Calculated properties

1. an isolated pair of neutral Se and Pb atoms, lowest electronic state found, relative to the separate atoms: scalar-relativistic ωB97M-V (remark: not checked against measurements) energy relative to the separated atoms at R = 0.35 Å 9565.4 eV, energy relative to the separated atoms at R = 0.4 Å 6612.9 eV, energy relative to the separated atoms at R = 0.45 Å 4670.4 eV, energy relative to the separated atoms at R = 0.5 Å 3327.9 eV, energy relative to the separated atoms at R = 0.6 Å 1786.7 eV, energy relative to the separated atoms at R = 0.7 Å 1038.0 eV